* NiAg5Al2 in P4/mmm: r²SCAN magnetic moment 0.00 μB/atom
* Cd2AsI in Pna21, #33: r2SCAN+rVV10 magnetic moment 0.00 μB/atom
* Fe2CoAs2P4 in Pbca, #61: r²SCAN magnetic moment 0.00 μB/atom
* LiNiAsO4 in P2/c, #13: r2SCAN+U shear modulus μ 67 GPa, Young's modulus 173 GPa
* CaIn4Pb5 in Cmmm, (151) surface: r²SCAN workfunction 3.84 eV
* Sc3Zr5Ti in P-62m, #189: r²SCAN root mean square Fermi velocity 2.77 10⁵ m/s, a-axis plasma energy ħω_p 2.38 eV, b-axis plasma frequency 2.38 eV, plasma frequency ωp along c 3.85 eV
* LaSe2 (lanthanum diselenide) in P4/nmm, #129: vdW-DF-cx volume per atom 25.0 Å3/atom
* PbSnPoTe in R3m, #160: HSE06 calculated Eg (direct) 0.53 eV
* GaSbTe in Pnma, #62, temperature: 600, bands: hse06, carriers: electrons, doping: 19: AMSET without the carriers' screening of phonons (r2SCAN's bands fitted to HSE06's, with spin-orbit coupling) fraction of electron scattering due to polar phonons in the pure crystal at 600 K 89 %, intrinsic electron–polar-phonon scattering rate at 600 K 27.1 per ps, n-type electrical conductivity from AMSET at a carrier density of 10¹⁹ cm⁻³ and T = 600 K 261 S/cm, Seebeck coefficient calculated with AMSET at 600 K and an electron concentration of 10¹⁹ cm⁻³ -202 uV/K
* La2CdZnTi2O9 in P21/c, #14: HSE06 (remark: without LO-TO splitting) highest optical phonon frequency at Γ 761 cm^-1
* Mg2GeSe3 in Imm2, #44: r2SCAN+rVV10 shear modulus μ 42 GPa, Young's modulus 103 GPa
* SrC3Cl in P21/m, #11: r²SCAN bulk elastic modulus 100 GPa